DFT results

1. Ba₃ZnP₂S in P4/mmm, P = 1.5 GPa: DFT (PBE) min. optical phonon freq. at Γ (imag. as negative) 29.32 1/cm
2. YHF in F-43m, at 12 GPa: MACE-MPA-0 (machine-learned potential) min. optical phonon freq. at Γ (imag. as negative) 249.3 1/cm
3. BaBiO₂Cl in Cmcm: PET-OMat-S (machine-learned potential) min. optical phonon freq. at Γ (imag. as negative) 67.23 1/cm
4. zinc-blende Si₀.₅Ge₀.₅, shear strain of +1.12% between the [110] and [001] directions: PET-OMat-S (machine-learned potential) min. optical phonon freq. at Γ (imag. as negative) 397.1 1/cm